Computed values

Crystal  Space group  System  Functional  Remark  Result
Cu2MgO4  I41/amd, No. 141  point defect F_{i}^{0}, 28-site supercell  r²SCAN  -  total spin moment m_s of the cell 1 μ_B; largest local magnetic moment (spin contribution) 0.509 μ_B
Ti4HfC2N3  C2/m, No. 12  point defect V_{N}^{0} (next to 1 Hf and 5 Ti), 30-atom cell, chemical potentials of the pure elements  GGA-PBEsol  -  formation energy 2.9 eV
CoPt2Pd2  I4/mmm  -  EAM (force field)  -  V/N 14 A^3/atom
Co2CaP2  I4/mmm, No. 139  -  r²SCAN+rVV10  -  net magnetic moment μ 0.3 μB per atom
MnSc3C3  Cmcm, No. 63  (001) surface, 7.0 Å slab  HSE  -  DOS within ~0.2 eV of E_F 0.263 states/eV per atom
AgAl  P4/mmm  (110) surface, 10.1 Å film  HISS  -  work function φ 4.4 eV
HfTaC2  P3m1  Zr substituting for Hf (site 1 of 3), 1 in 9  mBEEF  doubtful: it includes the strain energy of another functional's geometry  energy of substitution 0.2 eV
ZrCaP  P4/nmm, No. 129  (100) surface, 10.2 Å slab  HSE  doubtful: it includes the strain energy of another functional's geometry  surface energy per unit area 1.2 J/m²
Mg3Pb4Se7  C2/m  -  r²SCAN  -  E_f -0.9 eV per atom
TbSeO3Cl  Pnma, No. 62  -  SevenNet-0 (machine-learned potential)  -  V/N 20 A^3/atom
AuMoTi2  Fm-3m, No. 225  -  EAM (force field)  -  B_0 147 GPa
Ag3Cu  -  (0001) film, about 9 Å thick  GGA-PBEsol  -  DOS within ~0.2 eV of E_F 0.227 states/eV per atom